YAg3P2S8 in C2/c by r²SCAN -> average Bader volume of Ag 20.3 Å^3, average Bader volume of Y 14.6 Å^3, average Bader volume of P 10.2 Å^3, average Bader volume of S 27.0 Å^3